Computed values

| Compound | Symmetry | System | observed | Method | Remark | Result |
|---|---|---|---|---|---|---|
| orthorhombic Sc₂ZnGa₃Al₉Si | #47 | - | - | r²SCAN | - | phonon-limited electrical resistivity at room temperature in the lowest-resistivity direction 10.60 μΩ cm; resistivity anisotropy ρ_max/ρ_min 1.89; phonon-limited resistivity at 77 K from the Ziman formula (r2SCAN) 1.55 μΩ cm; r2SCAN phonon-limited TCR at room temperature 0.382 % per K; Drude momentum relaxation time at room temperature calculated with r²SCAN 9.8 fs; r2SCAN plasma frequency 6.30 eV |
| hexagonal ordered Ta₁.₅Nb₀.₅N₃ | #193 | - | - | r²SCAN+rVV10, from the optical spectrum | - | Drude plasma energy ħω_p 1.84 eV |
| orthorhombic TaW₂B | #63 | - | - | r²SCAN | - | shear modulus 142 GPa; Young modulus 368 GPa |
| CsRbHfO3 | P21/m | - | - | DD-r²SCANH with spin-orbit coupling | - | DD-r2SCANH minimum direct gap minus fundamental gap 0.01 eV |
| EuTa2WS6 | Amm2 | temperature: 300 | - | HSE06 | without scattering by spins | largest principal value of the lattice thermal conductivity tensor at room temperature (HSE06, phonon BTE) 12.49 W m⁻¹ K⁻¹; mean phonon thermal conductivity κph at room temperature for isotopically pure material (Boltzmann transport, HSE06) 8.64 W m⁻¹ K⁻¹; κ_lat (a axis, 300 K, HSE06 BTE) 2.01 W m⁻¹ K⁻¹; b-axis lattice thermal conductivity at room temperature (HSE06, phonon BTE) 10.89 W m⁻¹ K⁻¹; lattice thermal conductivity along the c axis at room temperature (BTE, HSE06) 12.49 W m⁻¹ K⁻¹ |
| cubic La₃Ag | #221 | (110) surface plane | - | r²SCAN+rVV10 | - | E_vac − EF 2.72 eV |
| CaCoTi2O6 | R3 | - | - | r²SCAN+U, with HSE06's ε∞ | - | static k value 19.0 |
| rhombohedral Ga₃SiO₆ | #148 | - | - | r²SCAN | - | formation enthalpy -1.97 eV atom⁻¹ |
| monoclinic BeGaAlTiO₆ | #8 | - | - | GGA-PBEsol | - | average volume per atom 9.2 Å3/atom |
| GaSe | P-3m1 | - | GaSe (phase not stated): size of the birefringence = 0.373 (single crystal, negative (ne < no)), refractive index = 3 (at 514 nm) | an independent-particle absorption spectrum (r²SCAN, shifted to HSE06's gap) | - | computed energy of the absorption threshold above the fundamental gap 0.27 eV; birefringence (λ = 589 nm) 0.068; RI at 589 nm 2.97 |
| Ag2NbMo2Te6 | C2/m | - | - | r²SCAN+rVV10 | - | B0 49 GPa |
| triclinic Au₂Cr₃Hf₄Si₃O₂₄ | #1 | - | - | HSE06 | - | computed min. direct gap 1.54 eV |
| tetragonal Ta₃Te₂ | #139 | - | - | r²SCAN+rVV10 | - | density 11.86 g cm⁻³; signed distance to the hull of all other phases (positive above) 16 meV per atom; cohesive energy (E_coh) 6.29 eV atom⁻¹; DOS at the Fermi level 0.45 per eV per atom |
| cubic ZnO₂ | #205 | - | - | r²SCANh, of the electrons alone, at long wavelengths | - | linear birefringence 0.000; refractive index n 1.884 |
| NdZn2Ga2 | I4/mmm | - | - | isotropic Eliashberg theory in r²SCAN | - | superconducting critical temperature Tc from the isotropic Eliashberg equations 0.0 K |
| orthorhombic CaMgZn₂O₄ | #31 | - | - | r²SCAN | - | formation enthalpy -2.29 eV atom⁻¹ |
| WZ AlAs | - | start: r²SCAN | AlAs (F-43m): smallest direct gap = 3.1 eV | G0W0@r²SCAN | - | min. Eg^dir (G0W0, r2SCAN start) 2.94 eV; Eg,dir − Eg (G0W0 on r2SCAN) 0.17 eV |
| TaWAs2 | P-6m2 | - | - | r²SCAN | - | density 12.78 g cm⁻³; signed distance to the hull of all other phases (positive above) 160 meV per atom; cohesive energy (E_coh) 5.64 eV atom⁻¹; DOS at the Fermi level 0.49 per eV per atom |
| MgGa2As2Te2S2 | R-3m | - | - | r²SCAN+rVV10 | - | magnetization M 0.00 μ_B/atom |
| monoclinic Cu₂InSbS₄ | #8 | - | - | r²SCAN+rVV10, an upper bound | - | energy gain from the polar distortion 1.0 meV per atom; ferroelectric switching barrier 62.2 meV per atom |
| rhombohedral ZnGa₃ON₃ | #160 | temperature: 300, grain: 20 | - | r²SCAN | - | κph ∥ c (300 K, BTE, r2SCAN) 46.43 W m⁻¹ K⁻¹ |
| orthorhombic Ca₂Si | - | (001) surface plane | - | r²SCAN | - | E_surf 0.74 J/m^2 |
| CaNi2O4 | Pnma | - | - | r²SCAN+U | - | average volume per atom 9.9 Å3/atom |
| monoclinic FeV₂O₆ | #15 | - | - | r²SCAN+U | - | B0 62 GPa |
| hexagonal La₂AuGe₃ | #187 | - | - | r²SCAN | - | B0 79 GPa |
| hexagonal Zr₂AsTe | #194 | - | - | r²SCAN | - | computed E_gap 0.00 eV |
| TiNbS4 | P63/mmc | - | - | r²SCAN+rVV10 | - | plasma energy along the b direction 0.87 eV; ħω_p,c 0.07 eV; largest principal plasma frequency 0.87 eV |
| triclinic Li₅V₄N₈ | #1 | - | - | GGA-PBEsol | - | magnetization M 0.00 μ_B/atom |
| hexagonal Al₃B₈ | #191 | spin-orbit: if heavy | - | r²SCAN | - | ω_log 57.2 meV; defect-free London length λL calculated with r2SCAN, including the spin-orbit correction if any 32 nm; intrinsic coherence length ξ0 (r²SCAN, SOC-corrected where applicable) 297 nm; r2SCAN Fermi-surface spread of the superconducting gap Δk, including any spin-orbit correction 99 %; r2SCAN λ⟨ω²⟩ with spin-orbit correction where applied 2492 meV² |
| orthorhombic Li₃Zr₂TiRh₃Sn₂Ge | #44 | - | - | r²SCAN+rVV10 | - | formation enthalpy -0.78 eV atom⁻¹ |
| orthorhombic Cs₂CdGeTe₄ | #70 | - | - | HSE06 | - | computed min. direct gap 1.62 eV; bandgap calculated with spin–orbit coupling (SOC) 1.39 eV |
| half-Heusler MnCoSb | - | - | - | r²SCAN | - | average volume per atom 16.6 Å3/atom |